Simulation summary

At the DFT-PBEsol level, Cu2SSe (No. 187) shows a cell parameter a of 3.859 angstrom, a lattice parameter c of 16.69 angstrom, a ρ of 5.508 g/cm^3 and a mean nearest-neighbor separation of 2.272 angstrom.

According to PBE+D3(BJ), 3R-MoS2 (under 1.5 GPa) has a cell parameter a of 3.140 angstrom, a lattice parameter c of 17.61 angstrom, a ρ of 5.303 g/cm^3, a mean nearest-neighbor separation of 2.393 angstrom, a shortest S nearest-neighbour distance of 2.393 angstrom and a first-shell S bond distance (max.) of 2.394 angstrom. Experimentally, MoS2 (3R, R3m) at ambient pressure has a = 3.17, c = 18.38 Å and a density of 5.0098 g/cm³ (single crystal).

According to DFT-PBEsol, Ni5PtFe2 (No. 123) has a cell parameter a of 3.573 angstrom, a lattice parameter c of 7.071 angstrom, a ρ of 11.04 g/cm^3, a mean nearest-neighbor separation of 2.477 angstrom, a shortest Ni nearest-neighbour distance of 2.461 angstrom and a first-shell Ni bond distance (max.) of 2.567 angstrom.

At the DFT-PBEsol level, alpha-Ti (P63/mmc) (at 16 GPa) shows a cell parameter a of 2.788 angstrom, a lattice parameter c of 4.423 angstrom, a ρ of 5.340 g/cm^3, a mean nearest-neighbor separation of 2.735 angstrom, a shortest Ti nearest-neighbour distance of 2.735 angstrom and a first-shell Ti bond distance (max.) of 2.788 angstrom. As measured, Ti (α, hcp, P63/mmc) at ambient pressure has a = 2.95, c = 4.683 Å. As measured, Ti (α, hexagonal close-packed, P63/mmc) at ambient pressure has a density of 4.51 g/cm³ (298 K).

At the DFT-PBE level, NbTaN2 (No. 6) (ε_biax = -1% in the (001) plane) shows a cell parameter a of 5.853 angstrom, a lattice constant b of 2.862 angstrom, a lattice parameter c of 7.863 angstrom, a ρ of 11.62 g/cm^3, a mean nearest-neighbor separation of 2.216 angstrom and a shortest Ta nearest-neighbour distance of 2.205 angstrom.

At the rev-vdW-DF2 level, ReWS4 (No. 187) shows a cell parameter a of 3.181 angstrom, a lattice parameter c of 12.21 angstrom, a ρ of 7.736 g/cm^3, a mean nearest-neighbor separation of 2.411 angstrom, a shortest Re nearest-neighbour distance of 2.402 angstrom and a first-shell Re bond distance (max.) of 2.402 angstrom.

According to PBE+D3(BJ), MoW3S4Se4 (No. 156) has a cell parameter a of 3.213 angstrom, a lattice parameter c of 24.88 angstrom, a ρ of 8.150 g/cm^3 and a mean nearest-neighbor separation of 2.460 angstrom.

According to DFT-PBEsol, FeCo2 (C2/m) (+1.5% biaxial strain in the (001) plane) has a cell parameter a of 8.274 angstrom, a lattice constant b of 2.501 angstrom, a lattice parameter c of 6.948 angstrom, a ρ of 8.888 g/cm^3, a mean nearest-neighbor separation of 2.432 angstrom and a shortest Fe nearest-neighbour distance of 2.469 angstrom.